a free-standing (210) film of 8 cation layers cut from antipolar orthorhombic (Pbca) Hf0.5Zr0.5O2, indexed on a 10.0 × 5.2 × 5.1 Å cell, Hf and Zr in alternate planes, with 6 H2O taken up on each face per 73 Å² cell by r2SCAN+rVV10 (remark: not checked against measurements; sensitive to the arrangement of H) -> change from the bulk in the spacing between cation layers 7 and 8 (counted from the face with the higher vacuum level) 2.5 %